First-principles data

* Zn4B6O13(211) surface (I-43m, cubic): PBEsol surface formation energy 1.27 J/m2
* Sn2Na4Sb2IBr(0001) surface (R3m, rhombohedral): r2SCAN+rVV10 surface formation energy 0.43 J/m2
* BiCs3Te3(010) surface (Pnma, orthorhombic): r2SCAN+rVV10 surface formation energy 0.22 J/m2
* Nb2MgO4(100) surface (Pnnm, orthorhombic): r2SCAN+rVV10 surface formation energy 1.70 J/m2
* Be2ZnTe3(310) surface (Cmc21, orthorhombic): r2SCAN surface formation energy 0.35 J/m2
* SnLaF(100) surface (P4/nmm, tetragonal): r2SCAN surface formation energy 0.46 J/m2
* WYBaKO6(311) surface (F-43m, cubic): r2SCAN (remark: may be polar) surface formation energy 1.37 J/m2
* Ti2BS (R-3m), (10-14) surface: PBEsol surface formation energy 1.33 J/m2